Simulation summary

PBEsol predicts that Mg on In's site in zinc-blende InAs in F-43m (charge -1) (remark: the host's gap nearly or wholly closes in this functional) has a stretching force constant between Mg and As (the 4 nearest As) of 4.0 eV/Å².